Calculated properties

scandium(III) sulfide (Sc2S3) (C2/m, no. 12), uniaxial ε_[010] = -2.25%, ε⊥ = 0 | LDA | calculated band gap: 0.75 eV [observed: unstrained Sc2S3 (Fddd): band gap = 2.8 eV]